DFT results

Calculations on the (11-20) surface of HfTiC in R3m (4.7 Å film) with vdW-DF-C09 yield a work function φ of 2.96 eV.

With PET-OMat-S (machine-learned potential), we obtain for the (001) surface of LaCoAl4 in Pmma (6.9 Å film) a surface energy σ of 0.95 J/m².